monoclinic SnGeSi (C2/m) (-2.4% biaxial strain in the (100) plane) was studied in PET-OMAD-S (machine-learned potential), where its strain energy E<sub>s</sub> equals 10.45 meV atom⁻¹ and its mean in-plane stress (negative in compression) equals -2.741 GPa.